First-principles data

compound	space group	case	theory	result
RuCuAg	P3m1, no. 156	-	PET-OMat-S (machine-learned potential)	min. optical phonon freq. at Γ (imag. as negative) 74.81 1/cm
WMoS4	P-6m2	+1.5% biaxial strain in the (0001) plane	PBE+D3(BJ)	min. optical phonon freq. at Γ (imag. as negative) 31.49 1/cm; mean electronic dielectric constant ε$_∞$ 12.40; mean long-wavelength refractive index 3.522
AlIrRuTi	P4mm, no. 99	+3.6% biaxial strain in the (110) plane, other dimensions held	PBEsol	min. optical phonon freq. at Γ (imag. as negative) 117.2 1/cm
GeSi$_3$	Pmn2$_1$, no. 31	+3% biaxial strain in the (010) plane	SevenNet-l3i5 (machine-learned potential)	min. optical phonon freq. at Γ (imag. as negative) 110.0 1/cm